{"compound": "methyl-functionalized amorphous SiO2 representing SiOCH (Si-CH3 density 2.8 nm⁻², OH density 1.4 nm⁻²) after the surface reaction O-H* + MoO2Br2 → O-MoO2Br* + HBr", "system": "H2 adsorbed, 1.45 nm² cell, gas at 10 Pa", "method": "transition-state theory on optB88-vdW//r²SCAN+rVV10", "remark": "not checked against measurements; one patch of a glass that a learned potential made; the slab may have a lower form", "log10(equilibrium coverage) of the molecularly adsorbed species at 250 °C, as a fraction of sites and with reactions neglected": -7.1}
{"compound": "amorphous Si3N4 with 4.3 NH2 and 4.3 NH per 100 Å² of surface", "system": "GeH4 adsorbed, 1.16 nm² cell, gas at 10 Pa", "method": "transition-state theory on rev-vdW-DF2//r²SCAN+rVV10", "remark": "not checked against measurements; one patch of a glass that a learned potential made; the slab has a lower form", "log10(equilibrium coverage) of the molecularly adsorbed species at 250 °C, as a fraction of sites and with reactions neglected": -8.3}
{"compound": "bare (110) face of tungsten", "system": "trimethylaluminium adsorbed on a full inhibitor layer of butanethiol (bound by BuSH → C4H9* + S* + ½ H2; 2.7 per nm²), less one molecule per cell,, 1.48 nm² cell, gas at 10 Pa", "method": "transition-state theory on rev-vdW-DF2//r²SCAN+rVV10", "remark": "not checked against measurements; with estimated vibrations", "log10(equilibrium coverage) of the molecularly adsorbed species at 250 °C, as a fraction of sites and with reactions neglected": -0.1}
{"compound": "bare (0001) face of ruthenium", "system": "bis(ethylcyclopentadienyl)ruthenium adsorbed on a full inhibitor layer of isopropanol (bound by iPrOH → C3H7O* + ½ H2; 3.8 per nm²), 1.57 nm² cell, gas at 10 Pa", "method": "transition-state theory on optB88-vdW//r²SCAN+rVV10", "remark": "not checked against measurements; with estimated vibrations", "log10(equilibrium coverage) of the molecularly adsorbed species at 250 °C, as a fraction of sites and with reactions neglected": -7.5}
{"compound": "bare (110) face of molybdenum", "system": "tricarbonyl(cycloheptatriene)molybdenum adsorbed on a full inhibitor layer of trimethoxy(propyl)silane (bound by Si(nPr)(OMe)3 → SiC5H13O2* + CH2O* + ½ H2; 2.0 per nm²), less one molecule per cell,, 1.54 nm² cell, gas at 10 Pa", "method": "transition-state theory on optB88-vdW//r²SCAN+rVV10", "remark": "not checked against measurements; a structure isn't fully relaxed; with estimated vibrations", "log10(equilibrium coverage) of the molecularly adsorbed species at 250 °C, as a fraction of sites and with reactions neglected": 0.0}
{"compound": "amorphous Al2O3 with 7.2 OH per nm²", "system": "MoO2Cl2 adsorbed on a full inhibitor layer of benzotriazole (bound by benzotriazole + OH* → C6H4N3* + H2O; 3.6 per nm²), 1.11 nm² cell, gas at 10 Pa", "method": "transition-state theory on HSE06-D3(BJ)//r²SCAN+rVV10", "remark": "not checked against measurements; one patch of a glass that a learned potential made; the slab has a lower form; with estimated vibrations", "log10(equilibrium coverage) of the molecularly adsorbed species at 400 °C, as a fraction of sites and with reactions neglected": -8.9}
{"compound": "bare TiN(100)", "system": "tricarbonyl(trimethylenemethane)ruthenium adsorbed on a full inhibitor layer of pivalic acid (bound by tBuCOOH → C5H9O2* + ½ H2; 3.9 per nm²), 1.78 nm² cell, gas at 10 Pa", "method": "transition-state theory on r²SCAN+rVV10", "remark": "not checked against measurements; its electronic state is in doubt; the reference layer relaxed to a lower form; with estimated vibrations", "log10(equilibrium coverage) of the molecularly adsorbed species at 250 °C, as a fraction of sites and with reactions neglected": -10.8}
{"compound": "amorphous TiO2 with 4.1 OH per nm²", "system": "MoCl5 adsorbed on a full inhibitor layer of trimethoxy(propyl)silane (bound by Si(nPr)(OMe)3 + H* → SiC5H13O2* + CH4O; 2.0 per nm²), 1.46 nm² cell, gas at 10 Pa", "method": "transition-state theory on rev-vdW-DF2//r²SCAN+rVV10", "remark": "not checked against measurements; one patch of a glass that a learned potential made; with estimated vibrations", "log10(equilibrium coverage) of the molecularly adsorbed species at 400 °C, as a fraction of sites and with reactions neglected": -8.4}